Within ωB97X-D3(BJ), gaseous InMe2(hfac) (name: (hexafluoroacetylacetonato)dimethylindium) is found to have a vibrational zero-point energy of 3.790 eV.